Simulation summary

compound; space group; system; method; remark; result
Ta8NiPt3; P422; -; r2SCAN meta-GGA; -; "DOS within ~0.4 eV of E_F 0.717 states/eV per atom; shear modulus (VRH average) 108.9 GPa; modulus of elasticity (Hill average) 284.7 GPa; ΔE_mix vs. I4/mcm Ta2Ni and I4/mcm Ta2Pt -1.612 meV atom⁻¹; VRH Poisson's ratio 0.307; isotropic aggregate V_P 4.798 km/s"
CaPt3B; P-6m2; neutral H interstitial, 30-atom cell; DFT (PBEsol); -; DOS within ~0.4 eV of E_F 0.239 states/eV per atom
Cu2HgSnS2Te2; C2; Mg substituting for Cu, 1 in 8; r2SCAN+SOC; -; DOS within ~0.4 eV of E_F 0.213 states/eV per atom
Zr4Ni7PdSb4; Cmc2_1; far pair; r2SCAN+rVV10; -; DOS within ~0.4 eV of E_F 0.575 states/eV per atom
HfTaV2Ge2; Cmcm; -; BEEF-vdW; -; DOS within ~0.4 eV of E_F 0.482 states/eV per atom
TiNb3C3; R3m; neutral interstitial N, 28-atom cell; r2SCAN-L; -; DOS within ~0.4 eV of E_F 0.351 states/eV per atom
AuCu; Pm-3m; Pt-on-Au substitution, 1 in 16; DFT (PBEsol); -; DOS within ~0.4 eV of E_F 0.296 states/eV per atom
ordered Ta8CuAuAl0.5Ga1.5; I422; -; DFT (PBEsol); -; "DOS within ~0.4 eV of E_F 0.674 states/eV per atom; ΔE_mix vs. P422 Ta8CuAuGa2 and P422 Ta8CuAuAl2 5.216 meV atom⁻¹"
Co2Pt6Ni4Al11Cd; Cm; -; r2SCAN meta-GGA; not the ground state; "DOS within ~0.4 eV of E_F 0.326 states/eV per atom; spin polarization near the Fermi level -6.94 %; maximum atom-resolved spin moment 1.536 μB"
ordered Ge2.5Si1.5C3; P1; -; DFT-LDA; -; DOS within ~0.4 eV of E_F 0.103 states/eV per atom
Ti2SiAs3; P-4m2; neutral As-site vacancy (8-fold site), 48-atom cell; r2SCAN meta-GGA; -; DOS within ~0.4 eV of E_F 0.339 states/eV per atom
Ti8C5; R-3m; -; r2SCAN+SOC; -; DOS within ~0.4 eV of E_F 0.471 states/eV per atom
Zr6SiSb2; P31m; -; r2SCAN meta-GGA; -; DOS within ~0.4 eV of E_F 0.554 states/eV per atom
TiNi4Cu; F-43m; neutral Cu-on-Ni antisite, 24-atom cell; r2SCAN meta-GGA; -; DOS within ~0.4 eV of E_F 0.669 states/eV per atom
Ta3Nb2Au; P4/mmm; neutral Nb antisite on the Au site, 24-atom cell; r2SCAN meta-GGA; -; DOS within ~0.4 eV of E_F 0.881 states/eV per atom
Ag12Ga3Sn; P4/mmm; -; HSE06 hybrid DFT; doubtful; DOS within ~0.4 eV of E_F 0.297 states/eV per atom